DFT results

orthorhombic Ta₂NbAsP₂ [Amm2], -1% uniaxial deformation along [001] by DFT-PBEsol => volume 15.9 Å³/atom
GaAl2BP4 [P3m1], +0.5% biaxial strain in the (0001) plane by DFT-r2SCAN => volume 18.4 Å³/atom